PET-OMat-S (machine-learned potential) predicts that a neutral Cs vacancy in CsNa2As (space group Pmmn) (32-atom cell, from the pure elements) has a formation energy of 1.11 eV.
TPSS predicts that a neutral Pb vacancy (next to 1 S and 5 Se) in Pb8SSe6Te (space group Cmmm) (32-atom cell, from the pure elements) (remark: doubtful: it includes the strain energy of another functional's geometry) has a formation energy of 2.40 eV.
HSE06 hybrid DFT predicts that neutral V_{Pd} (site 2 of 2) in tetragonal Pd₆ZnZr (space group P4/mmm) (32-atom cell, chemical potentials of the pure elements) (remark: doubtful: it includes the strain energy of another functional's geometry) has a formation energy of 1.82 eV.
optPBE-vdW gives neutral Oᵢ in tetragonal AgAu₂ (space group I4/mmm) (27-atom supercell, Ag-rich conditions) (remark: doubtful: it includes the strain energy of another functional's geometry) a formation energy of 0.96 eV.
PET-OMat-S (machine-learned potential) gives neutral V_{As} in hexagonal As₃Ti₅ (space group P6₃/mcm) (32-atom supercell, Ti-rich conditions) a formation energy of 1.16 eV.
HSE06 hybrid DFT gives neutral Pd_{Zr} in tetragonal Ir₂PdZr (space group P4/mmm) (32-atom cell, chemical potentials of the pure elements) (remark: doubtful: it includes the strain energy of another functional's geometry) a formation energy of 4.98 eV.
r2SCAN meta-GGA predicts that neutral V_{Sn} in cubic PdSSn (space group P2₁3) (24-atom cell, chemical potentials of the pure elements) has a formation energy of 2.95 eV.
PET-OMat-S (machine-learned potential) gives neutral Ca_{Cd} in trigonal CaCdCl₂H₂O₂ (space group P3m1) (32-atom cell, chemical potentials of the pure elements) a formation energy of -4.19 eV.
r2SCAN meta-GGA gives neutral Liᵢ in monoclinic Pb₇SSe₄Te₂ (space group C2/m) (42-atom cell, chemical potentials of the pure elements) (remark: doubtful) a formation energy of -0.32 eV.
HSE06 hybrid DFT predicts that neutral V_{Mg} (next to 4 Mg and 4 Sc) in cubic Mg₂ScZn (space group F4̄3m) (32-atom cell, chemical potentials of the pure elements) (remark: doubtful: it includes the strain energy of another functional's geometry) has a formation energy of -0.17 eV.
r²SCAN+D3(BJ) predicts that a neutral Mo-on-Te antisite (site 1 of 3) in Mo4S5Te3 (space group Pm) (24-atom cell, from the pure elements) has a formation energy of 4.25 eV.
r²SCAN+D3(BJ)-ATM predicts that a neutral In vacancy (site 2 of 2) in In2Ga5PAs6 (space group R3m) (42-atom cell, from the pure elements) (remark: doubtful: it includes the strain energy of another functional's geometry) has a formation energy of 2.98 eV.
r2SCAN meta-GGA predicts that neutral V_{Rh} (site 2 of 4) in monoclinic LaMg₃Rh₈ (space group Cm) (36-atom cell, chemical potentials of the pure elements) has a formation energy of 1.32 eV.
r2SCAN meta-GGA gives a neutral Pd vacancy (site 3 of 5) in CoPd12In3 (space group P4/mmm) (32-atom cell, from the pure elements) (remark: doubtful: it includes the strain energy of another functional's geometry) a formation energy of 0.99 eV.
MACE-MPA-0 (machine-learned potential) predicts that a neutral Ni vacancy (16-fold site) in TaNi5 (space group F-43m) (24-atom cell, Ni-rich) has a formation energy of 1.94 eV.
PET-OMat-S (machine-learned potential) gives neutral V_{Ir} in tetragonal Al₃CoIr₂ (space group P4/mmm) (24-atom cell, chemical potentials of the pure elements) a formation energy of 1.95 eV.
HSE06 hybrid DFT gives neutral Rbᵢ in triclinic CuO₇Rb₄Si₂ (space group P1̄) (28-atom cell, chemical potentials of the pure elements) (remark: doubtful: it includes the strain energy of another functional's geometry) a formation energy of 0.45 eV.
DFT (PBEsol) gives neutral Mg_{Hf} in orthorhombic HfMgO₄Zn (space group Imma) (28-atom cell, chemical potentials of the pure elements) (remark: doubtful) a formation energy of 7.02 eV.
HSE06 hybrid DFT gives a neutral O vacancy (site 1 of 2) in Sc2PbZrO6 (space group R3) (30-atom cell, from the pure elements) a formation energy of 6.03 eV.
r²SCAN+rVV10 gives neutral V_{La} in tetragonal BaFeLa₂S₅ (space group I4/mcm) (36-atom cell, chemical potentials of the pure elements) a formation energy of 5.75 eV.
SCAN+rVV10 gives neutral V_{Nb} (site 4 of 4) in monoclinic Nb₄Se₁₀W (space group Cm) (45-atom cell, chemical potentials of the pure elements) (remark: doubtful: it includes the strain energy of another functional's geometry) a formation energy of 4.86 eV.
vdW-DF3-opt1 gives neutral V_{Sn} in tetragonal Ru₂SnZr (space group P4/mmm) (32-atom cell, chemical potentials of the pure elements) (remark: doubtful) a formation energy of 3.71 eV.
DFT (PBEsol) gives neutral V_{Ba} in orthorhombic barium zincate (space group Cmcm) (32-atom cell, chemical potentials of the pure elements) (remark: doubtful) a formation energy of 7.13 eV.
HSE06 hybrid DFT predicts that neutral Bᵢ in monoclinic Ba₃Ge₂Zn₄ (space group C2/m) (27-atom cell, chemical potentials of the pure elements) (remark: doubtful: it includes the strain energy of another functional's geometry) has a formation energy of 2.01 eV.
WC gives a neutral La-on-In antisite in CaLa2In (space group P4/mmm) (32-atom cell, from the pure elements) (remark: doubtful: it includes the strain energy of another functional's geometry) a formation energy of 1.73 eV.
mBEEF predicts that neutral Vac_{V} in tetragonal Al₂NbV (space group P4/mmm) (32-atom cell, chemical potentials of the pure elements) (remark: doubtful: it includes the strain energy of another functional's geometry) has a formation energy of 1.37 eV.
PET-OMat-S (machine-learned potential) predicts that neutral Zn_{Ga} (site 2 of 2) in tetragonal ordered Mg₂.₅Zn₀.₅Ga₂ (space group P4/mmm) (40-atom cell, chemical potentials of the pure elements) (remark: doubtful: it relaxed to a cell whose proportions differ from the given one's by over 8%) has a formation energy of 0.13 eV.
optB88-vdW predicts that neutral V_{N} (next to 2 Ga, 1 Mg and 1 Sn) in monoclinic GaMgN₃Sn (space group Cc) (36-atom cell, chemical potentials of the pure elements) (remark: doubtful: it includes the strain energy of another functional's geometry) has a formation energy of 2.77 eV.
PET-MAD-S 1.6 (machine-learned potential) predicts that neutral P_{Sb} in rhombohedral ordered GaP₀.₆₂₅Sb₀.₃₇₅ (space group R3) (32-atom cell, chemical potentials of the pure elements) has a formation energy of -0.62 eV.
PET-OMat-S (machine-learned potential) gives neutral V_{Sr} (9-fold site) in monoclinic AuNSr₆ (space group C2/m) (32-atom cell, chemical potentials of the pure elements) a formation energy of 0.96 eV.
HSE06 hybrid DFT gives a neutral Ga-on-Sb antisite (site 1 of 5) in Ga3Al3AsSb5 (space group P3m1) (36-atom cell, from the pure elements) (remark: doubtful: it includes the strain energy of another functional's geometry) a formation energy of 1.93 eV.
PET-OMat-S+D3(BJ) (machine-learned potential) gives a neutral In vacancy (site 3 of 6) in In6N4PAs (space group P3m1) (36-atom cell, from the pure elements) a formation energy of 0.32 eV.